GGA-PBEsol predicts that monoclinic indium tantalate (ε_biax = +1% in the (010) plane) has a median optical transition energy of 7.109 eV, a strain energy per atom of 1.939 meV per atom and a ⟨σ∥⟩ (tension positive) of 2.805 GPa.
r2SCAN+SOC predicts that SrPd2AsP3 [Imm2] ((010) plane strained biaxially by +1.6%, remaining dimensions unchanged) has an electronic DOS in a window of about ±0.2 eV centered on the Fermi energy of 0.189 states/eV per atom, a strain energy per atom of 6.774 meV per atom and a ⟨σ∥⟩ (tension positive) of 3.192 GPa.